compound & symmetry & method & calculated least direct gap [eV] \\
\hline
AgGaI4 & Pmn21 & HSE06 & 3.19 \\